| crystal | space group | functional | remark | result | expt. |
|---|---|---|---|---|---|
| manganese trifluoride (MnF3) | I41/a, tetragonal | r²SCAN+U | - | largest local moment 3.30 Bohr magnetons; saturation magnetic polarisation Js 0.66 T; energy advantage of parallel spin alignment over the best alternative arrangement 14 meV per magnetic atom | MnF3 (monoclinic, C2/c): ordered moment = 4 μB (for Mn, neutron diffraction) |
| CoKS2 | C2/c, monoclinic | r²SCAN+rVV10 | - | largest local moment 2.36 Bohr magnetons; saturation magnetic polarisation Js 0.13 T; energy advantage of parallel spin alignment over the best alternative arrangement -123 meV per magnetic atom | - |
| Al2NiFe | Fm-3m, cubic | DFT (r2SCAN) | - | largest local moment 1.50 Bohr magnetons; saturation magnetic polarisation Js 0.00 T; magnitude of the spin polarisation of the Fermi-level density of states 0.0 %; energy advantage of parallel spin alignment over the best alternative arrangement -107.1 meV per magnetic atom | - |
| Mn2Sr3O7 | I4/mmm, tetragonal | r²SCAN+U | - | largest local moment 2.54 Bohr magnetons; saturation magnetic polarisation Js 0.00 T; energy advantage of parallel spin alignment over the best alternative arrangement -60 meV per magnetic atom | - |
| AlEu2H6Cl | P-3m1, trigonal | DFT (r2SCAN) | the magnetic order is undecided | largest local moment 6.73 Bohr magnetons; saturation magnetic polarisation Js 1.14 T; energy advantage of parallel spin alignment over the best alternative arrangement 1 meV per magnetic atom | - |
| Co2Sr3O5Cl2 | I4/mmm, tetragonal | r²SCAN+U+rVV10 | - | largest local moment 2.01 Bohr magnetons; saturation magnetic polarisation Js 0.26 T | - |
| Zr2Fe3Ni9P7 | P-6 | DFT (PBEsol) | - | largest local moment 1.64 Bohr magnetons; saturation magnetic polarisation Js 0.00 T; magnitude of the spin polarisation of the Fermi-level density of states 0.0 %; energy advantage of parallel spin alignment over the best alternative arrangement -15 meV per magnetic atom | - |
| MnFeW2O8 | P2/c | r²SCAN+U | - | largest local moment 4.19 Bohr magnetons; saturation magnetic polarisation Js 0.08 T; energy advantage of parallel spin alignment over the best alternative arrangement -6 meV per magnetic atom | - |
| manganese monoxide (MnO) | P42/mnm, tetragonal | r²SCAN+U | - | largest local moment 3.99 Bohr magnetons; saturation magnetic polarisation Js 0.00 T; energy advantage of parallel spin alignment over the best alternative arrangement -125.6 meV per magnetic atom | MnO (phase not stated): ordered moment = 4.58 μB (for Mn, type-II antiferromagnetic phase) |
| CrNiO3 | R-3, rhombohedral | DFT (r2SCAN) | - | largest local moment 1.70 Bohr magnetons; saturation magnetic polarisation Js 0.00 T | - |
| NiAg3Cl8 | R-3, rhombohedral | r²SCAN+U | - | largest local moment 1.69 Bohr magnetons; saturation magnetic polarisation Js 0.00 T; energy advantage of parallel spin alignment over the best alternative arrangement -5 meV per magnetic atom | - |
| IrCoGe2 | P21/m, monoclinic | DFT (r2SCAN) | - | largest local moment 1.14 Bohr magnetons; saturation magnetic polarisation Js 0.00 T; magnitude of the spin polarisation of the Fermi-level density of states 0.0 %; energy advantage of parallel spin alignment over the best alternative arrangement -80 meV per magnetic atom | - |